DFT results

| crystal | system | method | remark | result |
|---|---|---|---|---|
| N on O's site in amorphous In-Ga-Zn oxide (In:Ga:Zn = 4:1:1) | at an O site originally bonded to In at 2.11 Å, In at 2.11 Å, In at 2.11 Å, Fermi level at the conduction band minimum, against ½N2 and ½O2 | r2SCAN | a learned potential made the glass; not checked against measurements, and a related check on crystals missed; a single hole may be bound too weakly; one site in one model; may include the glass's own relaxation | formation energy (charge 0) 4.73 eV |
| polar o-ZrO2 with 12.5% of the cations replaced by Ti | stress-free, Zr28Ti4O64 SQS supercell, one configuration | r2SCAN | not checked against measurements | lattice constant a 5.295 Å; lattice constant b 5.030 Å; lattice constant c 5.073 Å |
| gaseous CClI2 | name: chlorodiiodomethyl radical | B2GP-PLYP-D3(BJ)//ωB97X-D3(BJ) | not checked against measurements | vertical ionization energy 7.63 eV; vertical electron affinity 1.07 eV; adiabatic electron affinity 2.25 eV; anion vertical detachment energy 3.05 eV |
| clean ruthenium (0001) surface | reaction AlMe2(OiPr) → AlMe(OiPr)* + Me* (AlMe2(OiPr) = isopropoxodimethylaluminium) at a full inhibitor layer of acetylacetone (enol) (bound by Hacac → C5H7O2* + ½ H2; 2.5 per nm²), less one molecule per cell,, 1.57 nm² supercell | r2SCAN+rVV10 | not checked against measurements; other bonds change too | reaction energy (from the separated reactants to the adsorbed products) -2.98 eV |
| H at a subsurface interstitial site of Si-terminated IrSi(011) | axes b < a < c, 1.3 H atoms/nm², most stable site 2.15 to 4.3 Å deep | rev-vdW-DF2 | - | vibrational frequency of H in the fixed host (lowest of three modes) 448 cm⁻¹; vibrational frequency of H in the fixed host (middle of three modes) 731 cm⁻¹; vibrational frequency of H in the fixed host (highest of three modes) 1039 cm⁻¹ |
| slab model of the orthorhombic Pca21 HfO2 (011) surface (free-standing, 8 cation layers) | polar axis: c, surface substitution: O by NH, 1 per face, cell area: 37 Å² | r2SCAN+rVV10 | not checked against measurements; it may have no barrier to the lower form; only metastable | mean bond length of N bound to 4 cations (inside the film) 2.12 Å; mean Bader charge of N bound to 4 cations (inside the film) -1.67 e |
| 4H polytype of SiC (P6₃mc) in which tin occupies 0.781% of the carbon sites (3.8×10²⁰ dopants per cm³) | neutral dopant in a periodic supercell, hexagonal site with 4 Si neighbors, undoped r2SCAN lattice parameters, 3m site symmetry, without SOC | TASK on r2SCAN geometries | not checked against measurements; another form is close in energy, and other methods may prefer it | shift of the valence band edge on doping (aligned at the host's cores) -0.069 eV; spectral weight kept by the valence band edge 90 %; share of the valence band edge on Sn 0.6 %; shift of the conduction band edge on doping (aligned at the host's cores) -0.027 eV; spectral weight kept by the conduction band edge 95 %; share of the conduction band edge on Sn 1.6 % |
| the reactant complex of the gas-phase protolysis TaF5 + (CH3)3CNH2 → Ta((CH3)3CNH)F4 + HF | singlet | PBE0-D3(BJ)//ωB97X-D3(BJ) | not checked against measurements | enthalpy at 298 K relative to the separated reactants -139.9 kJ/mol |